PBE predicts that Zr3Ge3N8 (Imm2) (-1% uniaxial strain along [001]) has a unit-cell parameter a of 6.023 Å, a lattice constant b of 6.339 Å, a unit-cell parameter c of 9.131 Å, a crystallographic density D_x of 5.750 g/cm^3, an average nearest-neighbour interatomic distance of 1.983 Å and a minimum first-shell distance around Zr of 2.047 Å. PBEsol gives AlScLa2O6 (I4/m) (-0.8% biaxial strain in the (001) plane) a unit-cell parameter a of 5.450 Å, a unit-cell parameter c of 7.894 Å, a crystallographic density D_x of 6.314 g/cm^3, an average nearest-neighbour interatomic distance of 2.028 Å, a minimum first-shell distance around Al of 1.897 Å and a longest Al–X distance (X = first-shell neighbor) of 1.899 Å. PBE predicts that PdNi3 (Pmmn) (spins ferromagnetic) has a unit-cell parameter a of 4.207 Å, a lattice constant b of 5.153 Å, a unit-cell parameter c of 4.478 Å, a crystallographic density D_x of 9.663 g/cm^3 and an average nearest-neighbour interatomic distance of 2.509 Å. PBE predicts that TiZr2HfO8 (Pm) has a unit-cell parameter a of 5.407 Å, a lattice constant b of 3.455 Å, a unit-cell parameter c of 7.634 Å, a crystallographic density D_x of 6.448 g/cm^3, an average nearest-neighbour interatomic distance of 2.033 Å and a lattice parameter β (conventional cell) of 104.2 degrees.